r2SCAN+rVV10 gives SiH2Cl2 on clean Si(100)-p(2×2) with buckled dimers (molecular adsorption, coverage 0.85 nm⁻²) (remark: at best metastable, as a reacted form is lower in r2SCAN+rVV10) a shortest bond from adsorbate Cl to surface Si of 2.68 Å, a largest change in Si-Cl bond length on adsorption of 0.056 Å and a largest change in Si-H bond length on adsorption of -0.006 Å.